CaBa$_3$ [Cmmm] | DFT (PBEsol) | electrical resistivity at 300 K: 60.3 μΩ cm
ZrCuAl [P-6m2] | r2SCAN meta-GGA | electrical resistivity at 300 K: 44.9 μΩ cm